Computed values

gas-phase reaction WCl2(OH)4 → WCl(OH)4 + Cl by a collision-limit estimate on CCSD(T)//PBE0-D3(BJ) (remark: not checked against measurements) -> log10 of an upper bound on the high-pressure rate constant in s⁻¹ (200 °C) -11.0, log10 of an upper bound on the high-pressure rate constant in s⁻¹ (300 °C) -6.1, log10 of an upper bound on the high-pressure rate constant in s⁻¹ (400 °C) -2.7
clean InN(10-10) surface, reaction SiH4(g) → SiH3* + H* (dissociative adsorption; SiH3 goes to the N atom and H to the In atom) at two bonded surface atoms (bare In and bare N), 1.61 nm² surface cell by RPBE//r²SCAN+rVV10 (remark: r2SCAN+rVV10 missed its lab check on barriers) -> activation barrier (from the adsorbed state) 0.21 eV, transition-state energy (relative to the separated reactants) 0.28 eV, reverse barrier 2.00 eV, overall barrier (largest rise from any state to a later one) 0.28 eV
amorphous InGaZnO4, O atom (bonded to 2 In and 1 Ga; 3.77 Å from the defect) at interstitial H (charge +1; as a hydroxyl; nearest metals Ga at 2.4 Å, Zn at 2.5 Å, In at 2.7 Å, Ga at 2.8 Å and In at 3.1 Å) by r2SCAN meta-GGA (remark: such values missed their lab check; a learned potential made the glass; the sign means little, as η is near 1) -> quadrupole coupling C_Q of ¹⁷O 3.96 MHz, field-gradient asymmetry η 0.96
bare Al(111) slab, Cl atom (bonded to Al of the surface; Cl-surface Al 2.09 Å) of the adsorbed product of the step MoO2Cl* → MoO2* + Cl* (earlier: MoO2Cl2 dissociates at its bond to Cl), at a coverage of 0.91/nm² by r²SCAN+rVV10 (remark: the product may have lower forms) -> height above the adsorbate-free surface's top heavy atom 3.3 Å